Calculated properties

crystal & space group & method & lattice constant a [Å] & lattice constant b [Å] & lattice constant c [Å] & density [g/cm³] & mean distance to the nearest neighbour [Å] & shortest distance from Sc to its first shell of neighbours [Å] \\
\hline
ScTaO4 & P-1 & PBEsol & 4.975 & 5.113 & 5.182 & 7.416 & 1.983 & 2.060 \\